Calculated properties

monoclinic Er2Na2B2TeO10 (space group P21/c, #14) by DFT-r2SCAN => B a-axis RMS displacement at 298 K 0.069 angstrom, rms displacement u_rms of B along [010] at T = 298 K 0.078 angstrom, root mean square atomic displacement (B, ∥ c, 298 K) 0.079 angstrom, Te a-axis RMS displacement at 298 K 0.066 angstrom, rms displacement u_rms of Te along [010] at T = 298 K 0.056 angstrom, root mean square atomic displacement (Te, ∥ c, 298 K) 0.056 angstrom
monoclinic GaInLa2O6 (space group P21/c, #14) by DFT-r2SCAN => Ga a-axis RMS displacement at 298 K 0.062 angstrom, rms displacement u_rms of Ga along [010] at T = 298 K 0.063 angstrom, root mean square atomic displacement (Ga, ∥ c, 298 K) 0.061 angstrom, O a-axis RMS displacement at 298 K 0.083 angstrom, rms displacement u_rms of O along [010] at T = 298 K 0.086 angstrom, root mean square atomic displacement (O, ∥ c, 298 K) 0.084 angstrom
MgMo2O2(PO4)2 (space group P-1) by r2SCAN+U => Mg a-axis RMS displacement at 298 K 0.081 angstrom, rms displacement u_rms of Mg along [010] at T = 298 K 0.062 angstrom, root mean square atomic displacement (Mg, ∥ c, 298 K) 0.082 angstrom, Mo a-axis RMS displacement at 298 K 0.066 angstrom, rms displacement u_rms of Mo along [010] at T = 298 K 0.058 angstrom, root mean square atomic displacement (Mo, ∥ c, 298 K) 0.056 angstrom
Sr2FeO3Br (space group P4/nmm) by r2SCAN+U+rVV10 => root mean square atomic displacement (Sr, ∥ c, 298 K) 0.085 angstrom, rms displacement of Sr perpendicular to c at 298 K 0.082 angstrom, root mean square atomic displacement (Fe, ∥ c, 298 K) 0.080 angstrom, rms displacement of Fe perpendicular to c at 298 K 0.064 angstrom, root mean square atomic displacement (O, ∥ c, 298 K) 0.097 angstrom, rms displacement of O perpendicular to c at 298 K 0.091 angstrom
orthorhombic FeTeS (space group Pmn21, #31) by DFT-r2SCAN => S a-axis RMS displacement at 298 K 0.069 angstrom, rms displacement u_rms of S along [010] at T = 298 K 0.061 angstrom, root mean square atomic displacement (S, ∥ c, 298 K) 0.064 angstrom
monoclinic LuCs2F5 (space group C2/m, #12) by DFT-r2SCAN => F a-axis RMS displacement at 298 K 0.156 angstrom, rms displacement u_rms of F along [010] at T = 298 K 0.164 angstrom, root mean square atomic displacement (F, ∥ c, 298 K) 0.161 angstrom
MoRu3 (space group P-6m2) by DFT-r2SCAN => root mean square atomic displacement (Mo, ∥ c, 298 K) 0.063 angstrom, rms displacement of Mo perpendicular to c at 298 K 0.067 angstrom, root mean square atomic displacement (Ru, ∥ c, 298 K) 0.058 angstrom, rms displacement of Ru perpendicular to c at 298 K 0.054 angstrom
tetragonal TaGaPtO6 (space group P42nm, #102) by DFT-r2SCAN => root mean square atomic displacement (O, ∥ c, 298 K) 0.063 angstrom, rms displacement of O perpendicular to c at 298 K 0.074 angstrom
monoclinic FeLi3K2O4 (space group P21/c, #14) by r2SCAN+U => Fe a-axis RMS displacement at 298 K 0.074 angstrom, rms displacement u_rms of Fe along [010] at T = 298 K 0.080 angstrom, root mean square atomic displacement (Fe, ∥ c, 298 K) 0.075 angstrom, O a-axis RMS displacement at 298 K 0.096 angstrom, rms displacement u_rms of O along [010] at T = 298 K 0.098 angstrom, root mean square atomic displacement (O, ∥ c, 298 K) 0.095 angstrom
rhombohedral Bi2Ag3K2Cs (space group R-3m, #166) by r2SCAN+rVV10 => root mean square atomic displacement (Cs, ∥ c, 298 K) 0.179 angstrom, rms displacement of Cs perpendicular to c at 298 K 0.151 angstrom, root mean square atomic displacement (K, ∥ c, 298 K) 0.179 angstrom, rms displacement of K perpendicular to c at 298 K 0.156 angstrom, root mean square atomic displacement (Ag, ∥ c, 298 K) 0.153 angstrom, rms displacement of Ag perpendicular to c at 298 K 0.167 angstrom
PbMgF6 (space group R-3) by DFT-r2SCAN => root mean square atomic displacement (Pb, ∥ c, 298 K) 0.085 angstrom, rms displacement of Pb perpendicular to c at 298 K 0.092 angstrom, root mean square atomic displacement (Mg, ∥ c, 298 K) 0.092 angstrom, rms displacement of Mg perpendicular to c at 298 K 0.099 angstrom, root mean square atomic displacement (F, ∥ c, 298 K) 0.128 angstrom, rms displacement of F perpendicular to c at 298 K 0.124 angstrom
tetragonal Zn2SiTe4 (space group I-42m, #121) by r2SCAN+rVV10 => root mean square atomic displacement (Zn, ∥ c, 298 K) 0.124 angstrom, rms displacement of Zn perpendicular to c at 298 K 0.122 angstrom, root mean square atomic displacement (Si, ∥ c, 298 K) 0.096 angstrom, rms displacement of Si perpendicular to c at 298 K 0.111 angstrom, root mean square atomic displacement (Te, ∥ c, 298 K) 0.111 angstrom, rms displacement of Te perpendicular to c at 298 K 0.108 angstrom
monoclinic Gd3B2O6F3 (space group C2/c, #15) by DFT-r2SCAN => O a-axis RMS displacement at 298 K 0.086 angstrom, rms displacement u_rms of O along [010] at T = 298 K 0.081 angstrom, root mean square atomic displacement (O, ∥ c, 298 K) 0.072 angstrom, F a-axis RMS displacement at 298 K 0.097 angstrom, rms displacement u_rms of F along [010] at T = 298 K 0.099 angstrom, root mean square atomic displacement (F, ∥ c, 298 K) 0.113 angstrom
BaAl4O7 (space group Pmn21) by DFT-r2SCAN => O a-axis RMS displacement at 298 K 0.091 angstrom, rms displacement u_rms of O along [010] at T = 298 K 0.105 angstrom, root mean square atomic displacement (O, ∥ c, 298 K) 0.098 angstrom
monoclinic GaAg2S3 (space group Cc, #9) by DFT-r2SCAN => Ag a-axis RMS displacement at 298 K 0.177 angstrom, rms displacement u_rms of Ag along [010] at T = 298 K 0.151 angstrom, root mean square atomic displacement (Ag, ∥ c, 298 K) 0.163 angstrom, Ga a-axis RMS displacement at 298 K 0.126 angstrom, rms displacement u_rms of Ga along [010] at T = 298 K 0.118 angstrom, root mean square atomic displacement (Ga, ∥ c, 298 K) 0.120 angstrom
copper oxoselenite-II by DFT-r2SCAN => O a-axis RMS displacement at 298 K 0.102 angstrom, rms displacement u_rms of O along [010] at T = 298 K 0.096 angstrom, root mean square atomic displacement (O, ∥ c, 298 K) 0.109 angstrom
Ba3SrBiO6 (space group R-3) by DFT-r2SCAN => root mean square atomic displacement (Ba, ∥ c, 298 K) 0.096 angstrom, rms displacement of Ba perpendicular to c at 298 K 0.094 angstrom, root mean square atomic displacement (Sr, ∥ c, 298 K) 0.077 angstrom, rms displacement of Sr perpendicular to c at 298 K 0.097 angstrom, root mean square atomic displacement (Bi, ∥ c, 298 K) 0.073 angstrom, rms displacement of Bi perpendicular to c at 298 K 0.079 angstrom
monoclinic manganese(II) metavanadate (MnV2O6) (space group C2/c, #15) by r2SCAN+U => Mn a-axis RMS displacement at 298 K 0.089 angstrom, rms displacement u_rms of Mn along [010] at T = 298 K 0.118 angstrom, root mean square atomic displacement (Mn, ∥ c, 298 K) 0.099 angstrom, V a-axis RMS displacement at 298 K 0.091 angstrom, rms displacement u_rms of V along [010] at T = 298 K 0.131 angstrom, root mean square atomic displacement (V, ∥ c, 298 K) 0.086 angstrom
tetragonal perovskite SnTiO3 by DFT-r2SCAN => root mean square atomic displacement (Ti, ∥ c, 298 K) 0.081 angstrom, rms displacement of Ti perpendicular to c at 298 K 0.067 angstrom, root mean square atomic displacement (Sn, ∥ c, 298 K) 0.087 angstrom, rms displacement of Sn perpendicular to c at 298 K 0.111 angstrom, root mean square atomic displacement (O, ∥ c, 298 K) 0.099 angstrom, rms displacement of O perpendicular to c at 298 K 0.105 angstrom
trigonal FeLa6Ge2S14 (space group P3, #143) by DFT-r2SCAN => root mean square atomic displacement (La, ∥ c, 298 K) 0.094 angstrom, rms displacement of La perpendicular to c at 298 K 0.090 angstrom, root mean square atomic displacement (Fe, ∥ c, 298 K) 0.128 angstrom, rms displacement of Fe perpendicular to c at 298 K 0.103 angstrom, root mean square atomic displacement (Ge, ∥ c, 298 K) 0.077 angstrom, rms displacement of Ge perpendicular to c at 298 K 0.092 angstrom
monoclinic Cr2MnSe6 (space group C2/m, #12) by r2SCAN+rVV10 => Mn a-axis RMS displacement at 298 K 0.096 angstrom, rms displacement u_rms of Mn along [010] at T = 298 K 0.086 angstrom, root mean square atomic displacement (Mn, ∥ c, 298 K) 0.099 angstrom, Cr a-axis RMS displacement at 298 K 0.097 angstrom, rms displacement u_rms of Cr along [010] at T = 298 K 0.102 angstrom, root mean square atomic displacement (Cr, ∥ c, 298 K) 0.105 angstrom
orthorhombic HoSI (space group Pmmn, #59) by r2SCAN+rVV10 => I a-axis RMS displacement at 298 K 0.115 angstrom, rms displacement u_rms of I along [010] at T = 298 K 0.223 angstrom, root mean square atomic displacement (I, ∥ c, 298 K) 0.126 angstrom
trigonal PtMnSrO6 (space group P312, #149) by DFT-r2SCAN => root mean square atomic displacement (Sr, ∥ c, 298 K) 0.079 angstrom, rms displacement of Sr perpendicular to c at 298 K 0.099 angstrom, root mean square atomic displacement (Mn, ∥ c, 298 K) 0.084 angstrom, rms displacement of Mn perpendicular to c at 298 K 0.068 angstrom, root mean square atomic displacement (Pt, ∥ c, 298 K) 0.078 angstrom, rms displacement of Pt perpendicular to c at 298 K 0.063 angstrom
tetragonal PdMn2Cs4F12 (space group I41/amd, #141) by r2SCAN+U => root mean square atomic displacement (F, ∥ c, 298 K) 0.158 angstrom, rms displacement of F perpendicular to c at 298 K 0.144 angstrom
monoclinic BaNaP3O6N3H3 (space group C2/m, #12) by DFT-r2SCAN => Na a-axis RMS displacement at 298 K 0.195 angstrom, rms displacement u_rms of Na along [010] at T = 298 K 0.105 angstrom, root mean square atomic displacement (Na, ∥ c, 298 K) 0.186 angstrom, Ba a-axis RMS displacement at 298 K 0.095 angstrom, rms displacement u_rms of Ba along [010] at T = 298 K 0.093 angstrom, root mean square atomic displacement (Ba, ∥ c, 298 K) 0.090 angstrom
SrMg3(P2O7)2 (space group P21/c) by DFT-r2SCAN => Sr a-axis RMS displacement at 298 K 0.078 angstrom, rms displacement u_rms of Sr along [010] at T = 298 K 0.097 angstrom, root mean square atomic displacement (Sr, ∥ c, 298 K) 0.083 angstrom, Mg a-axis RMS displacement at 298 K 0.076 angstrom, rms displacement u_rms of Mg along [010] at T = 298 K 0.077 angstrom, root mean square atomic displacement (Mg, ∥ c, 298 K) 0.076 angstrom
Sr2ZnMnO2S2 (space group P3m1) by DFT-r2SCAN => root mean square atomic displacement (O, ∥ c, 298 K) 0.095 angstrom, rms displacement of O perpendicular to c at 298 K 0.101 angstrom, root mean square atomic displacement (S, ∥ c, 298 K) 0.108 angstrom, rms displacement of S perpendicular to c at 298 K 0.092 angstrom
tetragonal CrCuSr2O3S (space group P4/nmm, #129) by DFT-r2SCAN => root mean square atomic displacement (O, ∥ c, 298 K) 0.088 angstrom, rms displacement of O perpendicular to c at 298 K 0.083 angstrom, root mean square atomic displacement (S, ∥ c, 298 K) 0.093 angstrom, rms displacement of S perpendicular to c at 298 K 0.085 angstrom
trigonal Bi2Mg2Sr (space group P-3m1, #164) by r2SCAN+rVV10 => root mean square atomic displacement (Sr, ∥ c, 298 K) 0.111 angstrom, rms displacement of Sr perpendicular to c at 298 K 0.113 angstrom, root mean square atomic displacement (Mg, ∥ c, 298 K) 0.116 angstrom, rms displacement of Mg perpendicular to c at 298 K 0.118 angstrom, root mean square atomic displacement (Bi, ∥ c, 298 K) 0.102 angstrom, rms displacement of Bi perpendicular to c at 298 K 0.101 angstrom
tetragonal Mn2Ba2OSe2F2 (space group I4/mmm, #139) by DFT-r2SCAN => root mean square atomic displacement (Ba, ∥ c, 298 K) 0.109 angstrom, rms displacement of Ba perpendicular to c at 298 K 0.088 angstrom, root mean square atomic displacement (Mn, ∥ c, 298 K) 0.130 angstrom, rms displacement of Mn perpendicular to c at 298 K 0.098 angstrom, root mean square atomic displacement (O, ∥ c, 298 K) 0.162 angstrom, rms displacement of O perpendicular to c at 298 K 0.086 angstrom
trigonal ScFeAg2O4 (space group P-3m1, #164) by r2SCAN+U => root mean square atomic displacement (O, ∥ c, 298 K) 0.075 angstrom, rms displacement of O perpendicular to c at 298 K 0.081 angstrom
monoclinic Zn2MgSe3 (space group Cc, #9) by DFT-r2SCAN => Se a-axis RMS displacement at 298 K 0.102 angstrom, rms displacement u_rms of Se along [010] at T = 298 K 0.102 angstrom, root mean square atomic displacement (Se, ∥ c, 298 K) 0.105 angstrom